HSE06 hybrid DFT predicts that Fe₂CoPt₃(001) surface (P2/m, #10) (film 13.0 angstroms in thickness) (remark: doubtful: it includes the strain energy of another functional's geometry) has a γ_surf of 1.72 J/m^2.

PET-MAD-S 1.6 (machine-learned potential) predicts that the (100) surface of BaZn2Al5 (Immm) (6.3 Å film) has a γ_surf of 0.71 J/m^2.

SevenNet-0 (machine-learned potential) predicts that the (11-20) surface of HfPt2O6 (P-31m) (10.4 Å film) has a γ_surf of 1.08 J/m^2.

vdW-DF3-opt2 predicts that Nb₂W₂Mo(110) surface (Fmm2, #42) (film 9.1 angstroms in thickness) (remark: doubtful: it includes the strain energy of another functional's geometry) has a γ_surf of 3.22 J/m^2.

GGA-PBEsol gives MgPbS₂(100) surface (C2/m, #12) (film 14.0 angstroms in thickness) a γ_surf of 0.23 J/m^2.

BEEF-vdW gives NbPtCu(112̄0) surface (P6̄m2, #187) (film 6.5 angstroms in thickness) (remark: doubtful: it includes the strain energy of another functional's geometry) a γ_surf of 2.11 J/m^2.

GGA-PBEsol gives the (110) surface of MgMnRhPt (F-43m) (4.3 Å film) a γ_surf of 1.71 J/m^2.

GGA-PBEsol gives Sc₅AsSe₄(100) surface (Immm, #71) (film 5.7 angstroms in thickness) a γ_surf of 1.07 J/m^2.